DFT results

A Pd substitutional on Al in wurtzite aluminum nitride (charge 0, spin 3/2, about C3v symmetry, nucleus: N with 4 Al at 1.89 to 1.91 Å, 3.07 Å from the atom with the most spin) was studied in HSE06, where its isotropic ¹⁴N hyperfine coupling a equals 1.32 MHz, its axial ¹⁴N hyperfine coupling b (A∥ = a + 2b) equals 0.43 MHz, its quadrupole coupling eQVzz/h of ¹⁴N equals 0.10 MHz, its net spin on the atom (in its Voronoi cell) equals 0.025 electrons, its net s spin on the atom (in its PAW sphere) equals 0.002 electrons and its net p spin on the atom (in its PAW sphere) equals 0.016 electrons.